DFT results

An ordered monolayer of the amine C8H19N (R-NH2 → RNH2*, R = octyl) on clean nickel (111) surface (surface density 3.85 molecules per nm², 1 in each cell) was studied in optB88-vdW on rev-vdW-DF2 geometries (remark: not checked against measurements; uncertain by about 0.2 μB), where its adsorbate-induced shift in the spin moment of the FM slab equals -0.2 μB per molecule.
Within r2SCAN+rVV10 on rev-vdW-DF2 geometries, an ordered monolayer of the phosphonic acid C6H6F9O3P (R-PO(OH)2 → RPO3H* + ½ H2, R = 1H,1H,2H,2H-perfluorohexyl) on clean cobalt (0001) surface (surface density 3.81 molecules per nm², 2 in each cell) (remark: not checked against measurements; uncertain by about 0.2 μB) is found to have an adsorbate-induced shift in the spin moment of the FM slab of 0.4 μB per molecule.